Simulation summary

| Crystal | Symmetry | System | Theory | Remark | Energy of substitution [eV] |
|---|---|---|---|---|---|
| hexagonal Ta<sub>4</sub>GaAlC<sub>2</sub> | P-6m2 | substitutional P on the C site, substituted fraction x = 1/8 | SOGGA | doubtful: it includes the strain energy of another functional's geometry | 2.30 |
| orthorhombic CsB<sub>2</sub>TaO<sub>6</sub> | Pmn2<sub>1</sub> | substitutional S on the O site (site 1 of 4), substituted fraction x = 1/24 | r2SCAN | - | 3.38 |
| chalcopyrite MgSiP2 | I-42d | Zr substituting for Mg, 1 in 10 | SOGGA | - | 1.30 |
| rhombohedral SrIn<sub>2</sub>P<sub>2</sub> | R-3m | substitutional Zn on the In site, substituted fraction x = 1/14 | PET-MAD-S 1.6+D3(BJ) (machine-learned potential) | - | 0.27 |
| orthorhombic K<sub>7</sub>NbAs<sub>4</sub> | Pmn2<sub>1</sub> | substitutional Sr on the K site (3-fold site), substituted fraction x = 1/14 | r2SCAN | - | -0.03 |
| orthorhombic CdHg<sub>3</sub>S<sub>4</sub> | Pmn2<sub>1</sub> | substitutional Bi on the Cd site, substituted fraction x = 1/4 | WC | doubtful: it includes the strain energy of another functional's geometry | 1.68 |
| In3GaAl2Sb6 | Pmm2 | Ge substituting for Sb (site 3 of 4), 1 in 24 | LDA | doubtful: it includes the strain energy of another functional's geometry | 0.64 |
| monoclinic InGa<sub>5</sub>Sb<sub>6</sub> | P2 | substitutional Si on the Sb site (next to 3 Ga and 1 In), substituted fraction x = 1/12 | HSE06 | doubtful: it includes the strain energy of another functional's geometry | 1.18 |
| monoclinic Ti<sub>4</sub>InN | P2<sub>1</sub>/m | substitutional Cd on the In site, substituted fraction x = 1/4 | PBEsol | - | 0.53 |
| LaCrS3 | Pnma | P substituting for S (next to 2 Cr), 1 in 24 | r²SCAN+rVV10 | - | 2.23 |
| tetragonal Sc<sub>5</sub>CSe<sub>4</sub> | I4/m | substitutional S on the Se site, substituted fraction x = 1/12 | HSE06 | - | -0.52 |
| tetragonal Rh<sub>3</sub>NiZn<sub>4</sub> | P4/mmm | substitutional Ag on the Rh site (8-fold site), substituted fraction x = 1/12 | PBEsol | - | 0.09 |